amorphous indium zinc oxide with an atomic In:Zn ratio of 1:1, In atom (with a share of the trapped electrons; neighbours O at 2.13, 2.18, 2.22, 2.25 and 2.62 Å; nearest metal Zn at 2.74 Å; 1.96 Å from the defect) at an O vacancy (charge 0; the missing O was bonded to 3 In and 1 Zn; nearest metals Zn at 1.6 Å, In at 2.0 Å, In at 2.0 Å, In at 2.9 Å and In at 3.1 Å)
functional: r²SCAN ΔSCF
remark: not checked against measurements; a learned potential made the glass
In 3d BE shift vs. mean In BE of the defect-free film: -0.13 eV

amorphous indium gallium zinc oxide with an atomic ratio of In:Ga:Zn = 5:1:3, In atom (neighbours O at 2.12, 2.14, 2.18, 2.19, 2.44 and 2.59 Å; nearest metal Zn at 3.31 Å; 2.68 Å from the defect) at interstitial H (charge +1; as a hydroxyl; nearest metals In at 2.6 Å, In at 2.6 Å, In at 2.7 Å, In at 2.7 Å and In at 2.8 Å)
functional: HSE06 ΔSCF on r²SCAN geometries
remark: not checked against measurements; a learned potential made the glass; without the cell's charged background, about 0.2 eV higher per unit of positive charge
In 3d BE shift vs. mean In BE of the defect-free film: 0.37 eV

a-SiO$_2$ on a-InGaZnO$_4$, In atom (bonded to 3 O at 2.03 to 2.18 Å and 1 In at 2.75 Å; 2.9 Å from the defect's centre; 1.1 Å into the amorphous InGaZnO4 from the interface) at an O vacancy with added H (charge +1; 1.3 Å into the amorphous SiO2 from the interface) in a stack
functional: HSE06 ΔSCF
remark: atoms' shifts narrowly missed their lab check; one small model of the interface; includes a wider rearrangement of the stack; atoms move off their sites; the passivant doesn't stay bonded at the defect; a lower structure may be missing
In 3d binding energy shift with respect to the same atom without the defect: -0.23 eV

amorphous indium gallium oxide with an atomic In:Ga ratio of 3:1, In atom (neighbours O at 2.07, 2.12, 2.25, 2.25 and 2.35 Å; nearest metal Ga at 3.24 Å; 3.9 Å from the defect) at an O vacancy (charge +2; the missing O was bonded to 2 In and 1 Ga; nearest metals Ga at 2.0 Å, In at 2.5 Å, In at 3.0 Å, In at 3.2 Å and Ga at 3.4 Å)
functional: r²SCAN ΔSCF
remark: not checked against measurements; a learned potential made the glass; includes a lasting rearrangement of the glass; without the cell's charged background, about 0.2 eV higher per unit of positive charge
In 3d BE shift vs. mean In BE of the defect-free film: 0.47 eV

amorphous indium gallium zinc oxide with an atomic ratio of In:Ga:Zn = 2:3:1, In atom (neighbours O at 2.00, 2.04, 2.08 and 2.12 Å; nearest metal Zn at 2.93 Å; 2.39 Å from the defect) at an O vacancy (charge +2; the missing O was bonded to 3 In and 1 Ga; nearest metals In at 2.4 Å, In at 2.4 Å, In at 2.5 Å, Ga at 2.6 Å and Ga at 2.6 Å)
functional: r²SCAN ΔSCF
remark: not checked against measurements; a learned potential made the glass; includes a lasting rearrangement of the glass; without the cell's charged background, about 0.2 eV higher per unit of positive charge
In 3d BE shift vs. mean In BE of the defect-free film: 0.29 eV

amorphous indium gallium oxide with an atomic In:Ga ratio of 1:5, In atom (neighbours O at 2.06, 2.08, 2.15, 2.18 and 2.23 Å; nearest metal Ga at 3.06 Å; 2.29 Å from the defect) at an O vacancy (charge +2; the missing O was bonded to 1 In and 2 Ga; nearest metals Ga at 2.1 Å, In at 2.3 Å, Ga at 3.1 Å, Ga at 3.5 Å and In at 3.6 Å)
functional: HSE06 ΔSCF on r²SCAN geometries
remark: not checked against measurements; a learned potential made the glass; without the cell's charged background, about 0.2 eV higher per unit of positive charge
In 3d BE shift vs. mean In BE of the defect-free film: 0.68 eV

a-HfO$_2$ on a-In$_2$O$_3$, In atom (bonded to 4 O at 2.02 to 2.08 Å; 2.1 Å from the defect's centre; 3.7 Å into the amorphous In2O3 from the interface) at an O vacancy with added 2 H (charge +4; 5.2 Å into the amorphous In2O3 from the interface) in a stack
functional: PBEsol ΔSCF on HSE06 geometries
remark: atoms' shifts narrowly missed their lab check; one small model of the interface; includes a wider rearrangement of the stack; an unsure alignment; the passivant doesn't stay bonded at the defect
In 3d binding energy shift with respect to the same atom without the defect: 0.29 eV
initial-state term of ΔE$_B$(In 3d) relative to the same atom in the defect-free model: 0.32 eV
final-state relaxation contribution to the In 3d BE shift vs. the same atom with no defect: -0.03 eV

amorphous indium zinc oxide with an atomic In:Zn ratio of 2:1, In atom (neighbours O at 2.03, 2.09, 2.13, 2.29 and 2.35 Å; nearest metal In at 3.13 Å; 2.31 Å from the defect) at an O vacancy (charge +2; the missing O was bonded to 3 In; nearest metals In at 2.0 Å, In at 2.3 Å, Zn at 3.3 Å, In at 3.3 Å and In at 3.6 Å)
functional: r²SCAN ΔSCF
remark: not checked against measurements; a learned potential made the glass; the structure isn't a minimum in HSE06; includes a lasting rearrangement of the glass; without the cell's charged background, about 0.2 eV higher per unit of positive charge
In 3d BE shift vs. mean In BE of the defect-free film: 0.19 eV

cubic InP (F$\bar{4}$3m), In antisite on the P site, charge -2, atom: In with 4 In at 2.61 to 2.62 Å, part of the defect
functional: r²SCAN ΔSCF
remark: such values missed their lab check, which had only other elements; one k-point can split like atoms by about 0.3 eV
In 3d BE shift vs. pristine crystal: -2.12 eV
initial-state contribution to the In 3d core-level shift relative to the perfect crystal: -1.66 eV
final-state term of the In 3d CLS (referenced to the defect-free bulk): -0.46 eV

a-Al$_2$O$_3$ on a-InGaZnO$_4$, In atom (bonded to 4 O at 2.08 to 2.29 Å and 1 In at 3.00 Å; 2.0 Å from the defect's centre; 6.0 Å into the amorphous InGaZnO4 from the other interface) at an O vacancy (charge 0; 6.4 Å into the amorphous InGaZnO4 from the interface) in a stack
functional: HSE06 ΔSCF
remark: atoms' shifts narrowly missed their lab check; one small model of the interface
In 3d binding energy shift with respect to the same atom without the defect: -0.39 eV

amorphous indium zinc oxide with an atomic In:Zn ratio of 5:1, In atom (with a share of the trapped electrons; neighbours O at 2.10, 2.25, 2.25, 2.44 and 2.44 Å; nearest metal In at 2.78 Å; 3.85 Å from the defect) at interstitial H (charge -1; as a hydroxyl; nearest metals In at 2.7 Å, In at 2.7 Å, In at 2.9 Å, In at 3.3 Å and In at 3.3 Å)
functional: HSE06 ΔSCF on r²SCAN geometries
remark: not checked against measurements; a learned potential made the glass; metals trap two of the electrons, and in HSE06 such forms are almost never as stable as charge +1; includes a lasting rearrangement of the glass; without the cell's charged background, about 0.2 eV higher per unit of positive charge
In 3d BE shift vs. mean In BE of the defect-free film: -0.16 eV

amorphous indium gallium zinc oxide with an atomic ratio of In:Ga:Zn = 3:1:2, In atom (with a share of the trapped electrons; neighbours O at 2.23, 2.34, 2.36 and 2.60 Å; nearest metal In at 3.09 Å; 1.5 Å from the defect) at an O vacancy with one H 4.4 Å away (charge -1; as H on metal; the missing O was bonded to 3 In; the metals nearest to the vacant site are In at 1.5 Å, In at 2.2 Å, Ga at 2.5 Å, In at 2.7 Å and In at 3.5 Å)
functional: HSE06 ΔSCF on r²SCAN geometries
remark: not checked against measurements; a learned potential made the glass; it may ionize in a larger cell; metals trap two of the electrons, and in HSE06 such forms are almost never as stable as charge +1; includes a lasting rearrangement of the glass; without the cell's charged background, about 0.2 eV higher per unit of positive charge
In 3d BE shift vs. mean In BE of the defect-free film: -0.43 eV

amorphous indium gallium oxide with an atomic In:Ga ratio of 2:1, In atom (neighbours O at 2.08, 2.14, 2.17, 2.17, 2.24 and 2.29 Å; nearest metal Ga at 3.23 Å; 2.13 Å from the defect) at an O vacancy (charge +2; the missing O was bonded to 3 In; nearest metals In at 1.8 Å, In at 2.1 Å, In at 2.5 Å, In at 3.3 Å and Ga at 3.3 Å)
functional: LAK ΔSCF on r²SCAN geometries
remark: not checked against measurements; a learned potential made the glass; includes a lasting rearrangement of the glass; without the cell's charged background, about 0.2 eV higher per unit of positive charge
In 3d BE shift vs. mean In BE of the defect-free film: -0.47 eV

a-InGaZnO$_4$ obtained at a quenching rate of 270 K ps⁻¹, In atom (with a share of the trapped electrons; neighbours O at 2.16, 2.28, 2.37 and 2.57 Å; nearest metal Zn at 2.99 Å; 2.62 Å from the defect) at interstitial H (charge -1; as a hydroxyl; nearest metals In at 2.4 Å, In at 2.6 Å, Zn at 2.6 Å, Zn at 2.8 Å and Ga at 2.9 Å)
functional: HSE06 ΔSCF on r²SCAN geometries
remark: not checked against measurements; a learned potential made the glass; it may ionize in a larger cell; metals trap two of the electrons, and in HSE06 such forms are almost never as stable as charge +1; includes a lasting rearrangement of the glass; without the cell's charged background, about 0.2 eV higher per unit of positive charge
In 3d BE shift vs. mean In BE of the defect-free film: -0.69 eV

amorphous indium gallium zinc oxide with an atomic ratio of In:Ga:Zn = 5:1:6, In atom (with a share of the trapped electrons; neighbours O at 2.09, 2.25 and 2.32 Å; H at 2.21 Å; nearest metal In at 2.88 Å; 1.92 Å from the defect) at an O vacancy with one H 2.5 Å away (charge -1; as H on metal; the missing O was bonded to 3 In; the metals nearest to the vacant site are In at 1.9 Å, In at 2.2 Å, In at 2.4 Å, In at 2.5 Å and Ga at 3.6 Å)
functional: r²SCAN ΔSCF
remark: not checked against measurements; a learned potential made the glass; it may ionize in a larger cell; metals trap two of the electrons, and in HSE06 such forms are almost never as stable as charge +1; includes a lasting rearrangement of the glass; without the cell's charged background, about 0.2 eV higher per unit of positive charge
In 3d BE shift vs. mean In BE of the defect-free film: -0.13 eV

amorphous indium gallium zinc oxide with an atomic ratio of In:Ga:Zn = 3:1:1, In atom (neighbours O at 2.06, 2.12, 2.12, 2.14 and 2.18 Å; nearest metal Zn at 3.02 Å), defect-free, quenched sample 6
functional: LAK ΔSCF on r²SCAN geometries
remark: not checked against measurements; a learned potential made the glass
In 3d BE shift vs. mean In BE of the defect-free film: -0.07 eV

amorphous indium gallium zinc oxide with an atomic ratio of In:Ga:Zn = 3:2:1, metal with a share of the trapped electrons at an O vacancy (charge 0)
functional: LAK ΔSCF on r²SCAN geometries
remark: not checked against measurements; a learned potential made the glass; some sites may ionize in a larger cell; some sites aren't minima in HSE06; some sites include a lasting rearrangement of the glass
average In 3d binding energy shift for 28 sites occupied by In, with respect to the In average in the defect-free film: -0.39 eV
In 3d binding energy minus its mean value in the defect-free film (minimum over 28 In sites): -1.03 eV
In 3d BE shift vs. the defect-free film's In mean (highest of 28 sites occupied by In): 0.28 eV
dispersion (1 s.d.) of indium 3d core-level shifts among the 28 such sites occupied by indium: 0.29 eV
mean In 3d core-level binding-energy shift over the 5 sites bonded to 3 O (relative to the In mean in the defect-free film): -0.34 eV
mean In 3d core-level binding-energy shift over the 14 sites bonded to 4 O (relative to the In mean in the defect-free film): -0.41 eV

amorphous In-Ga-Zn oxide (In:Ga:Zn = 2:1:3), In atom (neighbours O at 2.05, 2.11, 2.13, 2.18 and 2.23 Å; nearest metal Zn at 3.22 Å; 2.33 Å from the defect) at an O vacancy (charge +2; the missing O was bonded to 3 In and 1 Ga; nearest metals In at 2.2 Å, In at 2.3 Å, In at 2.5 Å, Ga at 2.6 Å and Ga at 3.1 Å)
functional: HSE06 ΔSCF on r²SCAN geometries
remark: not checked against measurements; a learned potential made the glass; without the cell's charged background, about 0.2 eV higher per unit of positive charge
In 3d BE shift vs. mean In BE of the defect-free film: 0.12 eV

amorphous indium gallium zinc oxide with an atomic ratio of In:Ga:Zn = 2:1:1, In atom (neighbours O at 2.07, 2.10, 2.12, 2.21 and 2.22 Å; nearest metal Zn at 3.15 Å), defect-free, quenched sample 8
functional: LAK ΔSCF on r²SCAN geometries
remark: not checked against measurements; a learned potential made the glass
In 3d BE shift vs. mean In BE of the defect-free film: -0.08 eV